crystal, space group, case, method, remark, result
Cs2HfS3, Cmcm, -, DFT (r2SCAN), -, bulk modulus B 25 GPa
Co7NiSi16 (111) surface, Fm-3m, non-spin-polarized, DFT (r2SCAN), -, surface formation energy 1.66 J m-2
Sc3Sb2S, P-3m1, -, DFT (r2SCAN), -, ρ 5.01 g cm⁻³; decomposition energy (negative if stable) 63 meV atom⁻¹; cohesion energy 4.75 eV/atom; D(EF) 0.32 per eV per atom
MnCo2Ga4, P4/mmm, -, DFT (r2SCAN), -, bulk modulus B 110 GPa
tetragonal SrSnO3 (110) surface, I4/mcm, -, DFT (r2SCAN), -, surface formation energy 1.31 J m-2
Y2SbO2, I4/mmm, -, the RPA on the bulk modulus (on r2SCAN's orbitals), -, random phase approximation (RPA) bulk modulus B 82 GPa
VB2O4, C2/c, -, spin-polarised G₀W₀@HSE06, -, height of the lowest empty d state above the conduction band bottom from one-shot GW on top of HSE06 0.00 eV
Rb2LaNb2O7 (100) surface, Cmcm, -, DFT (r2SCAN), -, surface formation energy 0.14 J m-2
CuSbS, Pnma, -, r2SCAN+rVV10, -, total magnetic moment per atom 0.00 μ_B/atom
LiCu2P2 (101) surface, I4/mmm, -, DFT (r2SCAN), -, surface formation energy 0.68 J m-2
Zr4Cr4Si7, I4/mmm, -, DFT (r2SCAN), -, volume per atom 15.3 A^3/atom
Ti4MoCo, Cmmm, -, DFT (r2SCAN), -, maximum magnetic moment on an individual atom 1.26 μ_B; μ0M 0.40 T; abs(P(EF)) 10 %; min(E_non-FM) − EFM 34 meV per magnetic atom
C6O3N6, P21, -, r2SCAN+D4, -, heat of formation 0.31 eV/atom
Ba3Ni7C2, R-3m, -, DFT (r2SCAN), -, volume per atom 15.4 A^3/atom
LiPN2, I-42d, -, r2SCAN+rVV10, -, bulk modulus B 148 GPa
Sc3AlO6, R-3, -, DFT-PBEsol, -, calculated band gap Eg 4.46 eV
LiFeGeO4, R3, -, the RPA on the spins' coupling (on r2SCAN+U's orbitals), too small to rank the orders, RPA energy difference ΔE = E(AFM) − E(FM) -4 meV per magnetic atom
TcRu, P-6m2, -, the RPA on formation and cohesion (on r2SCAN's orbitals), -, formation energy in the random phase approximation -0.07 eV/atom; RPA cohesive energy 6.82 eV/atom
TaFeGe, Pnma, non-spin-polarized, DFT (r2SCAN), -, ρ 12.30 g cm⁻³; cohesion energy 5.67 eV/atom; D(EF) 0.726 per eV per atom
SrAg2Ge2, I4/mmm, (112) surface, DFT (r2SCAN), -, work function φ 4.00 eV
SnGe7Te8, Fm-3m, -, r2SCAN+rVV10, -, heat of formation -0.05 eV/atom
FeTaO4, I41md, -, r2SCAN+U, -, weak ferromagnetic magnetization μ_0M 0 mT
inverse perovskite Ca3TlN, -, -, DFT (r2SCAN), -, calculated band gap Eg 0.00 eV
K2Mg3H8, Cmmm, -, DFT (r2SCAN), -, ρ 1.66 g cm⁻³; decomposition energy (negative if stable) 25 meV atom⁻¹; cohesion energy 2.28 eV/atom